At the DFT (PBEsol) level, a (110)-oriented surface of B2 AlRu (space group Pm-3m, no. 221) (d$_{slab}$ = 10.6 Å) (remark: doubtful: it includes the strain energy of another functional's geometry) shows a specific surface energy of 2.56 J m-2.
At the DFT-LDA level, a (110)-oriented surface of body-centered tetragonal Sn (space group I4/mmm, no. 139) (d$_{slab}$ = 15.1 Å) (remark: doubtful) shows a specific surface energy of 0.51 J m-2. When Sn (phase not stated) is measured, the mean surface energy is 0.685 J/m² (at high temperature, zero creep).
According to DFT-LDA, a (110)-oriented surface of rocksalt InN (d$_{slab}$ = 6.7 Å) (remark: doubtful: it includes the strain energy of another functional's geometry) has a specific surface energy of 1.68 J m-2.
According to DFT (PBEsol), a (110)-oriented surface of zincblende GaAs (d$_{slab}$ = 10.1 Å) has a specific surface energy of 0.69 J m-2. Measurements on it find a surface energy of 0.76 J/m² ((110) face, fracture surface energy).
According to r2SCAN meta-GGA, a (001)-oriented surface of Pd$_{2}$Pt (space group I4/mmm, no. 139) (d$_{slab}$ = 5.9 Å) has a specific surface energy of 1.78 J m-2.
At the PBE+D3(BJ) level, a (11-20)-oriented surface of CdSnTe$_{2}$ (space group R-3m, no. 166) (d$_{slab}$ = 8.6 Å) (remark: doubtful: it includes the strain energy of another functional's geometry) shows a specific surface energy of 0.45 J m-2.
According to DFT (PBEsol), the (100) surface of SrAgNiAs2 (space group I-4m2) (6.4 Å film) has a specific surface energy of 0.87 J m-2.
At the DFT (PBEsol) level, a (110)-oriented surface of CoMnBe$_{2}$ (space group Fm-3m, no. 225) (d$_{slab}$ = 5.6 Å) shows a specific surface energy of 2.93 J m-2.
At the TPSS level, a (11-20)-oriented surface of SnNaP (space group P6$_{3}$mc, no. 186) (d$_{slab}$ = 3.9 Å) (remark: doubtful: it includes the strain energy of another functional's geometry) shows a specific surface energy of 0.47 J m-2.
According to MACE-MPA-0 (machine-learned potential), a (10-10)-oriented surface of ZrN (space group P6$_{3}$/mmc, no. 194) (d$_{slab}$ = 11.0 Å) has a specific surface energy of 2.05 J m-2.
At the DFT (PBE) level, a (10-10)-oriented surface of MnCrTe$_{2}$ (space group P-3m1, no. 164) (d$_{slab}$ = 3.5 Å) (remark: doubtful: it includes the strain energy of another functional's geometry) shows a specific surface energy of 0.45 J m-2.
According to DFT-LDA, a (11-20)-oriented surface of Sr$_{2}$OS (space group R-3m, no. 166) (d$_{slab}$ = 5.9 Å) has a specific surface energy of 1.12 J m-2.
At the optB86b-vdW level, a (100)-oriented surface of monoclinic CoGe (space group C2/m, no. 12) (d$_{slab}$ = 11.6 Å) (remark: doubtful: it includes the strain energy of another functional's geometry) shows a specific surface energy of 1.96 J m-2.
At the DFT-LDA level, a (110)-oriented surface of ordered Ta$_{0.25}$Nb$_{0.75}$ (space group Fm-3m, no. 225) (d$_{slab}$ = 11.6 Å) (remark: doubtful: it includes the strain energy of another functional's geometry) shows a specific surface energy of 2.47 J m-2.
At the DFT (PBE) level, a (001)-oriented surface of NiB (space group Cmcm, no. 63) (d$_{slab}$ = 6.0 Å) shows a specific surface energy of 2.50 J m-2.
At the DFT (PBEsol) level, a (110)-oriented surface of Ru$_{2}$NbTi (space group P4/mmm, no. 123) (d$_{slab}$ = 6.6 Å) (remark: doubtful: it includes the strain energy of another functional's geometry) shows a specific surface energy of 2.71 J m-2.
At the MEAM (force field) level, the (110) surface of L10 CoNi (space group P4/mmm) (6.9 Å film) shows a specific surface energy of 1.96 J m-2.
At the PBE+D3 level, a (001)-oriented surface of TeO$_{2}$ (space group P4$_{3}$2$_{1}$2, no. 96) (d$_{slab}$ = 5.6 Å) (remark: doubtful: it includes the strain energy of another functional's geometry) shows a specific surface energy of 1.03 J m-2.
At the DFT (PBE) level, a (11-20)-oriented surface of AgCo (space group R-3m, no. 166) (d$_{slab}$ = 5.4 Å) shows a specific surface energy of 1.10 J m-2.
At the DFT (PBE) level, a (110)-oriented surface of TaHfC$_{2}$ (space group P4/mmm, no. 123) (d$_{slab}$ = 4.5 Å) (remark: doubtful: it includes the strain energy of another functional's geometry) shows a specific surface energy of 1.81 J m-2.
According to DFT (PBEsol), a (100)-oriented surface of Ga$_{2}$LiNaTe$_{4}$ (space group I-4, no. 82) (d$_{slab}$ = 10.1 Å) has a specific surface energy of 0.35 J m-2.
According to r2SCAN meta-GGA, a (100)-oriented surface of BiNa$_{3}$O$_{4}$ (space group I-42m, no. 121) (d$_{slab}$ = 7.9 Å) has a specific surface energy of 0.82 J m-2.
At the PBE+D3(BJ) level, the (11-20) surface of Ga2AlB2P5 (space group R3m) (5.4 Å film) (remark: doubtful: it includes the strain energy of another functional's geometry) shows a specific surface energy of 1.01 J m-2.
According to PBE+D3(BJ), a (100)-oriented surface of Al$_{2}$InP$_{2}$As (space group Imm2, no. 44) (d$_{slab}$ = 4.0 Å) (remark: doubtful: it includes the strain energy of another functional's geometry) has a specific surface energy of 0.80 J m-2.